Computed values

According to r2SCAN+rVV10, a C atom (bonded to 3 C) of intact adsorbed Pt(MeCp)Me3 on Ru(0001), with a quarter layer of O in hcp hollows (2×2) (coverage 0.99 per nm²) (remark: partly dissociated, with a bond stretched by over 18%) has a d_min(C–C) of 1.36 Å, a longest C-C bond distance of 1.49 Å and a vertical position with respect to the top non-H surface atom prior to adsorption of 2.7 Å.